First-principles data

Q: What does GGA-PBEsol give for CdInAlO4 (cadmium indium aluminum oxide) (No. 160) (uniaxial ε_[11-20] = +2%, ε⊥ = 0)?
A: The E(ε) − E(0) is 2.893 meV/atom and the uniaxial stress (+ tensile, − compressive) is 4.083 GPa.

Task: estimate the GGA-PBE result for kieserite-type MgH2SeO5 (uniaxial [010] strain of -3%).
Answer: E(ε) − E(0) 2.001 meV/atom and uniaxial stress (+ tensile, − compressive) -1.692 GPa

Q: What does PET-OMat-S (machine-learned potential) give for AuCu3Ge4 (P2/m) (-3% uniaxial strain along [100])?
A: The E(ε) − E(0) is 6.377 meV/atom and the uniaxial stress (+ tensile, − compressive) is -4.189 GPa.

Task: estimate the PET-MAD-S 1.6 (machine-learned potential) result for In8N7As (No. 8) ((100) in-plane biaxial strain of +1%).
Answer: E(ε) − E(0) 2.213 meV/atom and average in-plane normal stress (+ tensile, − compressive) 2.037 GPa

Task: estimate the GGA-PBEsol result for trigonal Te (P3121) (+2.4% uniaxial strain along [1-100], other dimensions held).
Answer: E(ε) − E(0) 2.284 meV/atom and uniaxial stress (+ tensile, − compressive) 1.135 GPa

Task: estimate the GGA-PBEsol result for WPN3 (Amm2) (-1% biaxial strain in the (010) plane).
Answer: E(ε) − E(0) 3.896 meV/atom and average in-plane normal stress (+ tensile, − compressive) -4.522 GPa

Q: What does PET-OMat-S (machine-learned potential) give for BaSrHf2O6 (barium strontium hafnium oxide) (No. 123) ((001) in-plane biaxial strain of -1.5%)?
A: The E(ε) − E(0) is 7.764 meV/atom and the average in-plane normal stress (+ tensile, − compressive) is -5.922 GPa.

Task: estimate the GGA-PBEsol result for a 2D sheet of Hf4Se3S5 (both in-plane lattice constants changed by -1.2%).
Answer: E(ε) − E(0) 4.029 meV/atom and mean in-plane 2D stress (positive = tensile) -1.200 N/m

Task: estimate the MACE-MPA-0 (machine-learned potential) result for intermetallic Fe2CoPt3Ni2 (No. 25) ((001) in-plane biaxial strain of +1.5%).
Answer: E(ε) − E(0) 5.171 meV/atom and average in-plane normal stress (+ tensile, − compressive) 4.083 GPa

Q: What does GGA-PBEsol give for SiGe5N8 (No. 6) ((001) in-plane biaxial strain of -3%)?
A: The E(ε) − E(0) is 26.17 meV/atom and the average in-plane normal stress (+ tensile, − compressive) is -11.79 GPa.

Task: estimate the GGA-PBEsol result for Al3PAsSb (No. 8) ((001) in-plane biaxial strain of +3%).
Answer: E(ε) − E(0) 15.31 meV/atom and average in-plane normal stress (+ tensile, − compressive) 3.347 GPa

Q: What does MACE-MPA-0 (machine-learned potential) give for intermetallic Li4Mg2PbSn (No. 166) (uniaxial ε_[0001] = +3%, ε⊥ = 0)?
A: The E(ε) − E(0) is 3.535 meV/atom and the uniaxial stress (+ tensile, − compressive) is 1.879 GPa.